Calculated properties

the free ion's multiplets gives AgSnYb in P-6m2 an effective magnetic moment of the free f ion at 300 K of 0.00 μ_B.
the free ion's multiplets predicts that RbSmTe2 in R-3m has an effective magnetic moment of the free f ion at 300 K of 1.6 μ_B.